HSE06 predicts that Rb2SeI6 (Fm-3m) has a volume of 42.9 Å³ per atom. r2SCAN predicts that α-NbO2 (I4_1/a) ((001) plane strained biaxially by -1%) has a calculated smallest direct gap of 0.802 eV. PBEsol gives YIrP (P-6m2) a density of states within about 0.2 eV of the Fermi level of 0.642 states/eV per atom, a mean Fermi velocity of 4.833 10⁵ m/s, a shear modulus (Hill average) of 51.62 GPa, a Young's modulus (Hill average) of 138.6 GPa, an elastic constant C11 of 277.2 GPa and an elastic constant C12 of 181.2 GPa. vdW-DF3-opt2 predicts that AuPSe2 (Pm) (keeping the AuPS2 lattice) has a density of states within about 0.2 eV of the Fermi level of 0.316 states/eV per atom and a mean Fermi velocity of 3.337 10⁵ m/s. HSE06 gives Co2Rh (Fd-3m) (remark: doubtful: it includes the strain energy of another functional's geometry) a formation energy of -0.22 eV per atom. PBEsol gives NiRuIrSi3 (Pm) a calculated band gap of 0.00 eV. HSE06 predicts that Al2InP2As (Imm2) has a calculated smallest direct gap of 2.192 eV. LDA predicts that Au3PSe4 (Pmn2_1) (remark: doubtful: it includes the strain energy of another functional's geometry) has a formation energy of 0.11 eV per atom.